Simulation summary

## anti-K2NiF4-type Bi2Ca4O, sheared by +4.5% between the [100] and [001] axes
EV93 results
calculated lowest direct band-gap energy E_dir: 1.156 eV

## MgTe (P42/mnm), at a pressure of 2 GPa
evGW@r²SCAN results
calculated bandgap energy: 4.39 eV
lab value: MgTe (phase not stated) at ambient pressure: band gap = 3.49 eV

## InCs2P (Amm2)
revTPSS results
m_e*: 0.81 mₑ

## PdSrP (I41md), uniaxial [100] strain of -1%
r²SCAN results
cell volume per atom: 21.6 Å^3/atom

## GaZn2Y3 (P4/mmm)
HSE06 results
remark: without LO-TO splitting
highest Γ-point phonon frequency: 161 cm⁻¹

## PNO (Cc), (001)-plane biaxial strain: +1.5%
PBEsol results
lowest zone-center optical phonon frequency (negative if imaginary): 200.8 cm⁻¹
isotropic average of the lattice thermal conductivity tensor at 300 K: 37.68 W/(m·K)
average lattice thermal conductivity of the isotopically pure crystal at 300 K: 37.71 W/(m·K)

## Ca3SrS4 (Cmmm)
MACE-MPA-0 (machine-learned potential) results
bulk modulus K: 55 GPa

## CuNiAuHf (Pmmm)
PBEsol results
near-Fermi-level density of states (DOS, window half-width ≈ 0.2 eV): 1.023 states/eV per atom
mean Fermi velocity ⟨v_F⟩: 2.685 10⁵ m/s